tetragonal PZT 50/50 [I4/m, tetragonal] by DFT (PBEsol) -> lattice constant a 5.655 Å, lattice constant c 8.118 Å, density 8.309 g/cm³, mean distance to the nearest neighbour 2.111 Å
orthorhombic NiFe$_{3}$B$_{2}$ [Fmm2, orthorhombic], -1% biaxial strain in the (001) plane by DFT-LDA -> lattice constant a 4.051 Å, lattice constant b 6.860 Å, lattice constant c 7.110 Å, density 8.331 g/cm³, mean distance to the nearest neighbour 2.080 Å, shortest distance from Fe to its first shell of neighbours 2.084 Å